Calculated properties

[PBEsol] NiAg (P4/mmm): net magnetization = 0.14 μB per atom
[r2SCAN+rVV10] L10 NiPd, (110) facet, 7.5 Å slab: net magnetization = 0.62 μB per atom